Task: estimate the LDA result for a silicon-for-antimony substitution (site 3 of 7) in In₂Ga₂Al₃Sb₇ (P1) (site fraction 1/14) (remark: doubtful: it includes the strain energy of another functional's geometry).
Answer: ΔE_sub 0.93 eV